Calculated properties

L11 PtCu (#166), +4.5% biaxial strain in the (11-20) plane / PET-OMAD-S (machine-learned potential) / softest optical mode frequency at q = 0 (negative if unstable): 86.22 1/cm
InGaY2N4 (#160), +2.4% uniaxial strain along [11-20] / DFT-PBEsol / softest optical mode frequency at q = 0 (negative if unstable): 38.73 1/cm
ScCo4Zn (#216), +4.5% uniaxial strain along [111] / DFT-HSE06 / net magnetic moment μ: 1.2 Bohr magnetons per atom
In2AuAlSb2P2 (P1), on the lattice of In2GaAlSb2P2 / DFT-r2SCAN / average nearest-neighbor distance: 2.488 Å / average Au-site bond length (4 nearest neighbors): 2.550 Å
La2ZnGa (#123) / DFT-PBEsol / mean atomic volume: 25 Å³/atom
Ag2CdPbSe2Te2 (#42) / DFT-PBEsol / DOS within ~0.2 eV of EF: 0.341 states/eV per atom
Ga2Al3O8 (#12), +2% biaxial strain in the (010) plane, other dimensions held / DFT-r2SCAN / average nearest-neighbor distance: 1.874 Å / shortest Al–neighbor distance in the first coordination shell: 1.880 Å / distance from aluminum to the furthest atom in its first coordination sphere: 1.977 Å
Al2InBNP3 (#8) / DFT-HSE06 / enthalpy of formation: -0.4 eV per atom